Simulation summary

At the r2SCAN+rVV10 level, P21/c monoclinic ZrO$_2$ doped with Ce on 12.5% of cation sites, dopants filling adjacent cation planes in turn, planes normal to b of the polar phase (variable-cell relaxation to zero stress, Zr$_{28}$Ce$_4$O$_{64}$ supercell) shows an angle between the a and c axes of the monoclinic cell (β) of 98.5 degrees and a volume per cation of 35.84 Å3.

According to r2SCAN+rVV10, ZrO$_2$ with the monoclinic P21/c structure, Sr acceptors on 3.12% of the cation sublattice, O-site vacancies (1.56%) providing charge compensation (in-plane lattice fixed to the polar phase's (001) plane at -2% biaxial strain, most stable orientation of this phase, one Zr$_{31}$SrO$_{63}$ special quasirandom structure) has an angle between the a and c axes of the monoclinic cell (β) of 97.7 degrees, a volume per cation of 34.20 Å3 and a mean of the two in-plane normal stresses (positive in tension) of -9.2 GPa.

At the r2SCAN+rVV10 level, monoclinic (P21/c) HfO2 with Y on 12.5% of the cation sites and compensating vacancies on 3.12% of the O sites, with the dopants filling adjacent cation planes in turn, normal to the polar phase's a axis (stress-free, Hf28Y4O62 cell) shows an angle between the a and c axes of the monoclinic cell (β) of 98.9 degrees and a volume per cation of 35.00 Å3.

At the r2SCAN+rVV10 level, P21/c ZrO$_2$ co-doped with 6.25% La on the cation sublattice and 3.12% F on the anion sublattice (no applied stress, one SQS realization with cell contents Zr$_{30}$La$_2$O$_{62}$F$_2$) shows an angle between the a and c axes of the monoclinic cell (β) of 98.7 degrees and a volume per cation of 35.82 Å3.